PET-OMat-S (machine-learned potential) run on U-Co-Al compound U₂Co₂Al in #127, (100) surface plane, film 3.5 angstroms in thickness finished: surface formation energy = 1.90 J/m²
SOGGA run on beryllium silver tin telluride (BeAg₂SnTe₄) in #121, (100) surface plane, film 9.1 angstroms in thickness (remark: doubtful: it includes the strain energy of another functional's geometry) finished: surface formation energy = 0.50 J/m²
GGA-PBEsol run on CsBi2F7 in Cmmm, (100) surface, 3.6 Å film finished: surface formation energy = 0.26 J/m²
HSE12s run on indium gallium telluride (InGaTe₃) in #9, (010) surface plane, film 6.4 angstroms in thickness (remark: doubtful: it includes the strain energy of another functional's geometry) finished: surface formation energy = 0.24 J/m²
PET-OMAD-S (machine-learned potential) run on Zr-Ta-Ir compound ZrTaIr₂ in #123, (110) surface plane, film 4.2 angstroms in thickness finished: surface formation energy = 2.31 J/m²
r²SCAN run on tantalum manganese silicide (TaMn₂Si) in #225, (110) surface plane, film 4.1 angstroms in thickness (remark: doubtful: it includes the strain energy of another functional's geometry) finished: surface formation energy = 2.10 J/m²
GGA-PBEsol run on CuWO₄ (copper tungstate) in #14, (001) surface plane, film 10.5 angstroms in thickness (remark: not the ground state; doubtful: two programs disagree under PBEsol) finished: surface formation energy = 0.55 J/m²
r²SCAN+rVV10 run on Co-Ni-Al compound Co₂NiAl₃ in #123, (101) surface plane, film 10.7 angstroms in thickness finished: surface formation energy = 3.02 J/m²
PET-OMat-S (machine-learned potential) run on zirconium molybdenum aluminum nitride (Zr₃MoAl₂N₂) in #156, (112̄0) surface plane, film 7.9 angstroms in thickness finished: surface formation energy = 1.68 J/m²
r²SCAN+rVV10 run on lead tin selenide (Pb₃SnSe₄) in #139, (100) surface plane, film 9.1 angstroms in thickness finished: surface formation energy = 0.37 J/m²
MACE-MPA-0 (machine-learned potential) run on Co5Pt4 in I4/mmm, (100) surface, 7.8 Å film finished: surface formation energy = 2.27 J/m²
r²SCAN run on Sb₄Sc₅Se(100) surface in #71, film 8.1 angstroms in thickness finished: surface formation energy = 1.06 J/m²
PBEsol+D3(BJ) run on Na₂O₄PTl(100) surface in #121, film 14.1 angstroms in thickness (remark: doubtful: it includes the strain energy of another functional's geometry) finished: surface formation energy = 0.85 J/m²
GGA-PBEsol run on magnesium cadmium mercury telluride (MgCd₂Hg₂Te₅) in #44, (010) surface plane, film 4.6 angstroms in thickness finished: surface formation energy = 0.21 J/m²
GGA-PBEsol run on RhAg2Zn5 in I4/mmm, (100) surface, 7.8 Å film finished: surface formation energy = 1.31 J/m²
HSE run on strontium iridium arsenide (SrIr₂As₂) in #139, (100) surface plane, film 6.1 angstroms in thickness (remark: doubtful: it includes the strain energy of another functional's geometry) finished: surface formation energy = 1.12 J/m²
HISS run on lanthanum bismuth telluride (La₂BiTe) in #141, (110) surface plane, film 9.2 angstroms in thickness (remark: doubtful: it includes the strain energy of another functional's geometry) finished: surface formation energy = 0.86 J/m²
GGA-PBEsol run on Co-Pd-Al compound Co₂PdAl₃ in #123, (110) surface plane, film 7.9 angstroms in thickness finished: surface formation energy = 2.16 J/m²
rMS-RPBEl run on scandium indium sulfide (ScInS₂) in #194, (112̄0) surface plane, film 9.2 angstroms in thickness (remark: doubtful: it includes the strain energy of another functional's geometry) finished: surface formation energy = 0.46 J/m²
PET-OMat-S (machine-learned potential) run on Fe-Pt-Pd compound Fe₅Pt₄Pd in #123, (110) surface plane, film 7.6 angstroms in thickness finished: surface formation energy = 2.13 J/m²
HSE run on Ge₂Rh₅Si(100) surface in #55, film 5.4 angstroms in thickness (remark: doubtful: it includes the strain energy of another functional's geometry) finished: surface formation energy = 1.86 J/m²
CHGNet 0.3.0 (machine-learned potential) run on NiWO₄ (nickel tungstate) in #14, (001) surface plane, film 5.0 angstroms in thickness finished: surface formation energy = 0.64 J/m²
r²SCAN+D3(BJ) run on CaGeO₆Se(112̄0) surface in #149, film 9.8 angstroms in thickness finished: surface formation energy = 1.26 J/m²
GGA-PBEsol run on Ta10Ge7 in P-31m, (11-20) surface, 7.7 Å film finished: surface formation energy = 2.27 J/m²